DFT results

ZrHfN2 in R-3m was studied in GGA-PBEsol, where its mean atomic volume equals 12 Å^3/atom. Within r²SCAN, Ag₂AuSb in P3m1, trigonal is found to have an E_f of 0.2 eV/atom.